* monoclinic HfO$_{2}$ (#14), Sr$_\text{Hf}$ defect, spin-polarized, total moment 0 μB at charge state 0 and 1 μB at charge state -1, not the lowest-energy structure but a metastable one at charge state -1: DD-r2SCAN (remark: one charge is never the lowest (negative U); such values missed their lab check) reorganization energy in charge state -1, from the optimized geometry of charge state 0 4.30 eV
* gaseous Mo(CO)5(PH3)⁺, doublet, cation of: pentacarbonyl(phosphine)molybdenum: ωB97X-D3(BJ) Hirshfeld partial charge on molybdenum 0.27 e, lowest CO ligand charge (Hirshfeld) 0.08 e, most positive carbonyl ligand charge (Hirshfeld) 0.10 e, phosphine ligand charge (Hirshfeld) 0.32 e, Hirshfeld spin population on the Mo atom 0.69, lowest integrated Hirshfeld spin density on a single carbonyl ligand 0.04
* zinc-blende InP, diffusion of indium-site titanium via indium vacancies, path: the lowest for long-range travel, charge -2: HSE06 (remark: the same calculation in r2SCAN missed its lab check) minimum eigenvalue of ΔP$_{ij}$ = P$_{ij}$(saddle) − ⟨P$_{ij}$(ground state)⟩, averaged over orientations, P being the elastic dipole tensor (positive for expansion) -2.9 eV, middle eigenvalue of ΔP = P$_{saddle}$ − ⟨P$_{ground}$ state⟩, with ⟨ ⟩ the average over orientations (positive for lattice expansion) -0.6 eV, maximum eigenvalue of the elastic dipole difference P$_{saddle}$ − ⟨P$_{gs}$⟩, with ⟨ ⟩ the average over orientations (positive = expansive) 4.0 eV
* c-Si, Cr$_\text{Si}$ defect: HSE06 (remark: may be too deep; this method missed its lab check on levels) zero-phonon transition energy for hole capture by the q = -1 defect 0.91 eV